First-principles data

Crystal, Symmetry, System, Functional, Remark, Result
BaTiRhP2, I-4m2, "neutral V_Ti, pure-element reservoirs, 25-atom supercell", vdW-DF-C09, doubtful: it includes the strain energy of another functional's geometry, defect formation energy 3.20 eV
CaRh2Ge2, P4/nmm, -, SG4, -, density of states within about 0.4 eV of the Fermi energy 0.476 states/eV per atom
TeO3, R-3c, "Mn substituting for Te, 12.5% Mn", r2SCAN+rVV10, -, net spin magnetization integrated over the cell 1 μB; largest atomic spin magnetic moment 2.054 μB
NaLiBe2P2, P-3m1, "(11-20) surface, 9.1 Å film", PBEsol, -, electron affinity (EA) 3.26 eV
fergusonite LaNbO4, -, "Ta_La, site fraction 1/4", r2SCAN, -, net spin magnetization integrated over the cell 2 μB; largest atomic spin magnetic moment 0.503 μB
PbFCl-type HoSF, -, "(100)-oriented surface, film thickness 7.5 Å", PBEsol, -, largest atomic spin magnetic moment 3.778 μB
Ca3IrIn3Ge2, P-62m, "(10-10)-oriented surface, film thickness 19.0 Å", HSE06, -, computed band-gap energy 0.00 eV
Au2AgIn2Sn, P-4m2, "Li_Au, site fraction 1/8", r2SCAN+rVV10, -, substitutional energy 0.36 eV
SrZnC2O6, R-3, "P substituting for O, 1 in 24", HSE06, -, computed largest energy gap near the Fermi level 2.461 eV; computed ε(lowest unoccupied) − ε(highest occupied) 2.461 eV; net spin magnetization integrated over the cell 1 μB; largest atomic spin magnetic moment 0.259 μB
Mn2Fe4PdNi5, P2/m, "neutral Ni vacancy (next to 6 Fe, 2 Mn, 3 Ni and 1 Pd), 24-atom cell, from the pure elements", PBEsol, -, defect formation energy 2.30 eV
RbLiCrO4, P6_3, "Pt_Li, site fraction 1/6", r2SCAN, doubtful, substitutional energy 5.05 eV
PtAuSn4, P4/mmm, "(101)-oriented surface, film thickness 3.8 Å", PBEsol, -, workfunction 4.28 eV
TaMo3Se6Te2, Cm, "neutral V_Se (site 3 of 6), pure-element reservoirs, 24-atom supercell", rev-vdW-DF2, doubtful: it includes the strain energy of another functional's geometry, defect formation energy 2.75 eV
Sr2NiO3Cl, -, "film with its surfaces parallel to the (100) planes, approximately 8 Å thick, with Co on the outermost Ni sites", LDA, -, density of states within about 0.2 eV of the Fermi energy 0.528 states/eV per atom; spin polarisation in the vicinity of the Fermi level -31.68 %; largest atomic spin magnetic moment 2.560 μB
CsZnI3, C2/m, "(001)-oriented surface, film thickness 12.3 Å", HSEsol, -, ionization energy 6.52 eV
La2TiIr3Si4, C222, -, vdW-DF2, -, density of states within about 0.4 eV of the Fermi energy 0.708 states/eV per atom
Fe4RhPd4, I4/mmm, "(110)-oriented surface, film thickness 11.2 Å", BLYP, -, net magnetic moment μ 1.60 μB per atom
Ge2PtSe2Te2, C2/m, "sheet, 3 layers", HSE06+D3, -, electron affinity (EA) 4.80 eV
Cd4ZnHgS3Te3, Cm, -, PBEsol, -, computed band-gap energy 0.00 eV
Hf3IrAu2Al3, P-62m, "(10-10)-oriented surface, film thickness 11.6 Å", PBEsol, -, surface formation energy 2.06 J/m²
RbVBr3, -, "(10-10) film, about 13 Å thick, with K for the outermost Rb", HSE06, doubtful: this k-mesh is coarse for a metal, ionization energy 4.64 eV
Ti3Ge, Cmcm, -, PBEsol, -, density of states within about 0.4 eV of the Fermi energy 1.102 states/eV per atom
Ca2Cu3Ge, P6_3/mmc, -, PBEsol, -, ΔH_f -0.29 eV per atom
Tl2ReCl2Br4, C2/m, "(110)-oriented surface, film thickness 17.2 Å", r2SCAN, not the ground state, largest atomic spin magnetic moment 2.039 μB